Calculated properties

Compound & Space group & Case & Functional & Remark & Result \\
\hline
PdCrIrO₆ & P3̄1c & - & r²SCAN & - & principal component of the electric field gradient at the iridium site 9.60 ×10²¹ V/m²; ηQ(Ir) 0.00 \\
ZnAl₄As₄Se & R3m & - & HSE06+SOC & - & S (undoped, τ ∝ 1/DOS, 900 K) -548 μV/K \\
NaHg6F12 & R-3 & - & r²SCAN & - & absolute value of eQV_zz/h at the mercury nucleus 55.4 MHz; highest Hg NQR frequency 30.1 MHz \\
Cd8Te7Se & F-43m & Mn on Cd's site, site 16e at 0.13 0.13 0.13, in the growth that favours it most & r2SCAN+rVV10 with HSE06 band edges & - & ΔEf(q = 0) with the Fermi energy at the VBM 0.35 eV \\
Ba₂ZnV₂O₈ & P2₁/c & on the r2SCAN structure & G₀W₀@r2SCAN, plus r2SCAN's shift by spin-orbit coupling & - & computed bandgap energy 5.7 eV \\
SrIrSn₅ & P4/mmm & - & r²SCAN & - & absolute value of eQV_zz/h at the iridium nucleus 127 MHz; highest Ir NQR frequency 63.3 MHz \\
La₂Co₅Ni₅ & Pmmm & - & r2SCAN+SOC & - & MAE per unit volume 0.43 MJ/m³; MAE 0.046 meV per magnetic atom; magnetic anisotropy field HK 1.6 T; κ (magnetic hardness) 1.10; theoretical (BH)_max 88 kJ/m³ \\
SrLaIrO6 & P-31c & - & HSE06 & - & largest unsigned sphere-projected magnetic moment among iridium sites 0.80 μB; largest unsigned sphere-projected magnetic moment among oxygen sites 0.22 μB \\
2H-MoS2 & P63/mmc & Ti on Mo's site next to interstitial H & HSE06 & shallow levels aren't counted & most positive stable charge state 0 e; minimum stable defect charge q -1 e \\
PtCuAu & Cmcm & - & r²SCAN & - & principal component of the electric field gradient at the gold site 8.00 ×10²¹ V/m²; ηQ(Au) 0.66; absolute value of eQV_zz/h at the gold nucleus 106 MHz; highest Au NQR frequency 56.6 MHz \\
Sr₂BiV₃O₁₁ & P1̄ & vanadium-site manganese (Mn(V)), site 2i at 0.14 0.11 0.84 & r2SCAN with HSE06 band edges & - & (+2/+1) defect level above the top of the valence band 0.96 eV; (+2/+1) defect level below the bottom of the conduction band 3.09 eV; (+1/0) defect level above the top of the valence band 1.54 eV; (+1/0) defect level below the bottom of the conduction band 2.51 eV; (0/−1) defect level above the top of the valence band 2.95 eV; (0/−1) defect level below the bottom of the conduction band 1.10 eV \\
Sr2AuGe2Si & Fmmm & - & r²SCAN & - & principal component of the electric field gradient at the gold site 32.3 ×10²¹ V/m²; ηQ(Au) 0.28; absolute value of eQV_zz/h at the gold nucleus 427 MHz; highest Au NQR frequency 217 MHz; ηQ(Ge) 0.53 \\